Simulation summary

With r²SCAN, we obtain for SmIrSb (space group Pnma) a density of 11.70 g/cm³, an energy above competing phases of -7 meV/atom and a states at Fermi level of 0.46 per eV per atom.
With r²SCAN, we obtain for ordered Sr0.25Ca0.75O (space group R-3m) a density of 3.87 g/cm³, an energy above competing phases of 21 meV/atom and a cohesive energy of 5.56 eV/atom.